PBE predicts that BInP₂ (space group R3m) has a density of states within about 0.2 eV of the Fermi level of 0.057 states/eV per atom.
SCAN predicts that L12 Pt₃Sn has a density of states within about 0.2 eV of the Fermi level of 0.294 states/eV per atom and a mean Fermi velocity of 3.370 10⁵ m/s.
PW91 predicts that AgNb₃ (space group Pm3̄m) has a density of states within about 0.2 eV of the Fermi level of 1.271 states/eV per atom and a mean Fermi velocity of 3.850 10⁵ m/s.
PBE gives Y2C (space group R-3m) (-1% biaxial strain in the (0001) plane) a density of states within about 0.2 eV of the Fermi level of 0.884 states/eV per atom, a mean Fermi velocity of 2.266 10⁵ m/s, an energy relative to the unstrained cell of 2.862 meV/atom and a mean in-plane stress, positive in tension of -1.902 GPa.
AM05 gives GaPd₂Sc (space group Fm3̄m) a density of states within about 0.2 eV of the Fermi level of 0.486 states/eV per atom and a mean Fermi velocity of 6.251 10⁵ m/s.
rev-vdW-DF2 gives A15 SiW₃ a density of states within about 0.2 eV of the Fermi level of 0.436 states/eV per atom.
PBE predicts that hcp Pb (space group P63/mmc) has a density of states within about 0.2 eV of the Fermi level of 0.579 states/eV per atom and a mean Fermi velocity of 9.906 10⁵ m/s.
RPBE gives TaW₃ (space group P4₂/mmc) (lattice parameters set to W₃Mo values) a density of states within about 0.2 eV of the Fermi level of 0.604 states/eV per atom.